Calculated properties

Compound  Space group  Case  Theory  Remark  Result
SnBeCTe  No. 24  at 3 GPa  TPSS  doubtful  N(E) within ~0.2 eV of EF 0.141 states/eV per atom
WSb  P63/mmc  -  revTPSS  doubtful  N(E) within ~0.2 eV of EF 0.487 states/eV per atom; mean magnitude of the group velocity on the Fermi surface 3.807 10⁵ m/s
Ru5Cu3  Im-3m  -  PBEsol  -  N(E) within ~0.2 eV of EF 1.527 states/eV per atom; spin polarization ratio near the Fermi energy 45.24 %; maximum atom-resolved spin moment 1.109 μ_B
BiRuFe2O6  R3  -  SCAN  -  N(E) within ~0.2 eV of EF 0.453 states/eV per atom; spin polarization ratio near the Fermi energy -99.72 %; maximum atom-resolved spin moment 3.910 μ_B
AgAlO3  No. 221  -  WC  -  N(E) within ~0.2 eV of EF 0.236 states/eV per atom
WNbSe3Te  No. 156  (0001) plane strained biaxially by +3%  PBE  -  N(E) within ~0.2 eV of EF 0.555 states/eV per atom
ordered Hf0.25Ti0.75Si0.5Ge0.5  No. 6  -  PBE  -  N(E) within ~0.2 eV of EF 0.295 states/eV per atom
Nb3HfSi3Ge  No. 6  ε_[010] = +1%, uniaxial  LAK  -  N(E) within ~0.2 eV of EF 0.515 states/eV per atom; strain energy per atom 0.920 meV/atom; uniaxial stress (tension positive) 1.780 GPa
TiMo6Al  Pm-3  -  LAK  -  N(E) within ~0.2 eV of EF 0.691 states/eV per atom
InBaCsP2  No. 115  -  PBEsol  doubtful  N(E) within ~0.2 eV of EF 0.086 states/eV per atom
HfN (hafnium mononitride)  No. 194  at 15 GPa  PBEsol  -  N(E) within ~0.2 eV of EF 0.240 states/eV per atom
Ir2RhTa  No. 123  keeping the TaRhCo2 lattice  BLYP  -  N(E) within ~0.2 eV of EF 0.318 states/eV per atom; mean magnitude of the group velocity on the Fermi surface 7.687 10⁵ m/s
PbGaTi6  No. 187  ε_[11-20] = +3%, uniaxial  PBE  -  N(E) within ~0.2 eV of EF 1.000 states/eV per atom; strain energy per atom 3.123 meV/atom; uniaxial stress (tension positive) 1.886 GPa
ordered Hf0.5Zr0.25Ti0.25N  No. 65  applied [001]–[010] shear of +1.8%  PBEsol  -  N(E) within ~0.2 eV of EF 0.352 states/eV per atom; strain energy per atom 1.446 meV/atom; shear stress σs 2.422 GPa
TaSe2  -  sheet, +1.5% uniaxial strain along a shortest lattice vector  LDA  -  N(E) within ~0.2 eV of EF 0.790 states/eV per atom; strain energy per atom 2.100 meV/atom; uniaxial stress (tension positive) 1.320 N/m
CuAl3  Pm-3m  -  PBEsol  -  N(E) within ~0.2 eV of EF 0.359 states/eV per atom; mean magnitude of the group velocity on the Fermi surface 12.13 10⁵ m/s; polycrystalline shear modulus in the Voigt-Reuss-Hill approximation 39.13 GPa; Young's modulus (Voigt–Reuss–Hill average) 103.9 GPa; second-order elastic constant C11 177.0 GPa; second-order elastic constant C12 62.39 GPa